{"formula": "barium copper oxide BaCuO2", "sg": "Cmcm, #63", "xc": "r2SCAN", "mean on site force constant (Ba) [N/m]": 104, "mean on site force constant (Cu) [N/m]": 237, "mean on site force constant (O) [N/m]": 132}
{"formula": "HfZrON2", "sg": "I4mm", "xc": "r2SCAN", "mean on site force constant (Hf) [N/m]": 428, "mean on site force constant (Zr) [N/m]": 403, "mean on site force constant (O) [N/m]": 209, "mean on site force constant (N) [N/m]": 262}
{"formula": "calcite-type GaBO3", "xc": "r2SCAN", "mean on site force constant (Ga) [N/m]": 261, "mean on site force constant (B) [N/m]": 633, "mean on site force constant (O) [N/m]": 368}
{"formula": "tantalum cobalt gallium antimonide Ta2Co2GaSb", "sg": "I-42d, #122", "xc": "r2SCAN", "mean on site force constant (Ta) [N/m]": 246, "mean on site force constant (Co) [N/m]": 234, "mean on site force constant (Ga) [N/m]": 154, "mean on site force constant (Sb) [N/m]": 256}
{"formula": "strontium titanium vanadium oxide Sr3TiV2O9", "sg": "C2, #5", "xc": "r²SCAN+U", "mean on site force constant (Sr) [N/m]": 102, "mean on site force constant (Ti) [N/m]": 336, "mean on site force constant (V) [N/m]": 349, "mean on site force constant (O) [N/m]": 183}
{"formula": "HgZnSe2", "sg": "P-4m2", "xc": "r²SCAN+rVV10", "mean on site force constant (Hg) [N/m]": 74, "mean on site force constant (Zn) [N/m]": 92, "mean on site force constant (Se) [N/m]": 126}
{"formula": "Mg2B25", "sg": "P-4n2", "xc": "r2SCAN", "mean on site force constant (Mg) [N/m]": 177, "mean on site force constant (B) [N/m]": 336}
{"formula": "melilite-type MnBa2Si2O7", "xc": "r²SCAN+U", "mean on site force constant (Ba) [N/m]": 104, "mean on site force constant (Mn) [N/m]": 173, "mean on site force constant (Si) [N/m]": 726, "mean on site force constant (O) [N/m]": 274}
{"formula": "barium lanthanum ruthenium oxide Ba2LaRuO6", "sg": "C2/m, #12", "xc": "r2SCAN", "mean on site force constant (Ba) [N/m]": 76, "mean on site force constant (La) [N/m]": 222, "mean on site force constant (Ru) [N/m]": 528, "mean on site force constant (O) [N/m]": 147}
{"formula": "(NH4)2C2O4·H2O", "sg": "P21212, #18", "xc": "r²SCAN+rVV10", "mean on site force constant (C) [N/m]": 856, "mean on site force constant (H) [N/m]": 247, "mean on site force constant (O) [N/m]": 434, "mean on site force constant (N) [N/m]": 988}
{"formula": "Er-Ni-Ga compound ErNiGa2", "sg": "Cmcm, #63", "xc": "r2SCAN", "mean on site force constant (Er) [N/m]": 121, "mean on site force constant (Ni) [N/m]": 117, "mean on site force constant (Ga) [N/m]": 113}
{"formula": "ordered In1.5Al0.5O3", "sg": "R-3, #148", "xc": "r2SCAN", "mean on site force constant (In) [N/m]": 275, "mean on site force constant (Al) [N/m]": 275, "mean on site force constant (O) [N/m]": 210}
{"formula": "SrV3O7", "sg": "Pnma", "xc": "r²SCAN+U", "mean on site force constant (Sr) [N/m]": 112, "mean on site force constant (V) [N/m]": 577, "mean on site force constant (O) [N/m]": 246}
{"formula": "Fe5B2P", "sg": "I4/mcm, #140", "xc": "r2SCAN", "mean on site force constant (Fe) [N/m]": 186, "mean on site force constant (B) [N/m]": 195, "mean on site force constant (P) [N/m]": 193}
{"formula": "Gd2OSe2", "sg": "Pnma, #62", "xc": "r2SCAN", "mean on site force constant (Gd) [N/m]": 146, "mean on site force constant (O) [N/m]": 146, "mean on site force constant (Se) [N/m]": 96}
{"formula": "AgCuIn2Sn2S8", "sg": "Imm2", "xc": "r2SCAN", "mean on site force constant (Ag) [N/m]": 64, "mean on site force constant (Cu) [N/m]": 34, "mean on site force constant (In) [N/m]": 127, "mean on site force constant (Sn) [N/m]": 161, "mean on site force constant (S) [N/m]": 126}
{"formula": "BaZnCO3F2", "sg": "P63/m, #176", "xc": "r2SCAN", "mean on site force constant (Ba) [N/m]": 81, "mean on site force constant (Zn) [N/m]": 182, "mean on site force constant (C) [N/m]": 921, "mean on site force constant (O) [N/m]": 412, "mean on site force constant (F) [N/m]": 72}
{"formula": "La3SbO4Cl4", "sg": "Pmm2, #25", "xc": "r2SCAN", "mean on site force constant (La) [N/m]": 177, "mean on site force constant (Sb) [N/m]": 211, "mean on site force constant (O) [N/m]": 143, "mean on site force constant (Cl) [N/m]": 58}
{"formula": "Cs3Mo4O4(PO4)3", "sg": "P1", "xc": "r²SCAN+U", "mean on site force constant (Cs) [N/m]": 17, "mean on site force constant (Mo) [N/m]": 409, "mean on site force constant (P) [N/m]": 951, "mean on site force constant (O) [N/m]": 296}
{"formula": "CrFeTeO6", "sg": "P42nm, #102", "xc": "r²SCAN+U", "mean on site force constant (Fe) [N/m]": 247, "mean on site force constant (Cr) [N/m]": 349, "mean on site force constant (Te) [N/m]": 690, "mean on site force constant (O) [N/m]": 250}
{"formula": "MgGeTeO6", "sg": "P-31c, #163", "xc": "r2SCAN", "mean on site force constant (Mg) [N/m]": 106, "mean on site force constant (Ge) [N/m]": 457, "mean on site force constant (Te) [N/m]": 804, "mean on site force constant (O) [N/m]": 269}
{"formula": "CuPt-ordered Ga0.5Al0.5As", "xc": "r2SCAN", "mean on site force constant (Ga) [N/m]": 150, "mean on site force constant (Al) [N/m]": 163, "mean on site force constant (As) [N/m]": 179}
{"formula": "EuOHI", "sg": "C2/m, #12", "xc": "r2SCAN", "mean on site force constant (Eu) [N/m]": 99, "mean on site force constant (O) [N/m]": 337, "mean on site force constant (H) [N/m]": 275, "mean on site force constant (I) [N/m]": 38}
{"formula": "barium antimonide BaSb3", "sg": "C2/m, #12", "xc": "r²SCAN+rVV10", "mean on site force constant (Ba) [N/m]": 57, "mean on site force constant (Sb) [N/m]": 91}
{"formula": "calcium manganese oxide CaMnO3", "sg": "R-3, #148", "xc": "r²SCAN+U", "mean on site force constant (Ca) [N/m]": 155, "mean on site force constant (Mn) [N/m]": 428, "mean on site force constant (O) [N/m]": 209}
{"formula": "magnesium zirconium nitride MgZr3N", "sg": "Pm-3m, #221", "xc": "r2SCAN", "mean on site force constant (Mg) [N/m]": 92, "mean on site force constant (Zr) [N/m]": 158, "mean on site force constant (N) [N/m]": 190}
{"formula": "UCoGa5", "sg": "P4/mmm", "xc": "r2SCAN", "mean on site force constant (U) [N/m]": 221, "mean on site force constant (Co) [N/m]": 159, "mean on site force constant (Ga) [N/m]": 105}
{"formula": "lanthanum aluminum chromium sulfide La3AlCrS7", "sg": "P21, #4", "xc": "r2SCAN", "mean on site force constant (La) [N/m]": 111, "mean on site force constant (Al) [N/m]": 215, "mean on site force constant (Cr) [N/m]": 103, "mean on site force constant (S) [N/m]": 111}
{"formula": "silver nickel cobalt fluoride AgNi2CoF8", "sg": "Cmmm, #65", "xc": "r²SCAN+U", "mean on site force constant (Ag) [N/m]": 194, "mean on site force constant (Ni) [N/m]": 204, "mean on site force constant (Co) [N/m]": 228, "mean on site force constant (F) [N/m]": 106}
{"formula": "potassium erbium telluride KErTe2", "sg": "R-3m, #166", "xc": "r²SCAN+rVV10", "mean on site force constant (K) [N/m]": 33, "mean on site force constant (Er) [N/m]": 98, "mean on site force constant (Te) [N/m]": 80}
{"formula": "vacancy-ordered double perovskite TiRb2Br6", "xc": "r²SCAN+rVV10", "mean on site force constant (Rb) [N/m]": 18, "mean on site force constant (Ti) [N/m]": 153, "mean on site force constant (Br) [N/m]": 63}
{"formula": "ThB4O8", "sg": "C2/c, #15", "xc": "r2SCAN", "mean on site force constant (Th) [N/m]": 264, "mean on site force constant (B) [N/m]": 515, "mean on site force constant (O) [N/m]": 396}